With HSE06+SOC, we obtain for SrCaGaGeN (space group P2_1/m) a S (undoped, highest-σ direction, 300 K) of 594 uV/K, a S (undoped, highest-σ direction, 600 K) of 334 uV/K, a S (undoped, highest-σ direction, 900 K) of 252 uV/K, an intrinsic thermopower along the second most conductive direction at room temperature of -453 uV/K, an intrinsic thermopower along the second most conductive direction at 600 K of -287 uV/K and an intrinsic thermopower along the second most conductive direction at 900 K of -223 uV/K.
Calculations on Cu2CdSnTe3S (space group Cm) with HSE06+SOC yield a S (undoped, highest-σ direction, 300 K) of -274 uV/K, a S (undoped, highest-σ direction, 600 K) of -207 uV/K, a S (undoped, highest-σ direction, 900 K) of -146 uV/K, an intrinsic thermopower along the second most conductive direction at room temperature of -464 uV/K, an intrinsic thermopower along the second most conductive direction at 600 K of -224 uV/K and an intrinsic thermopower along the second most conductive direction at 900 K of -141 uV/K.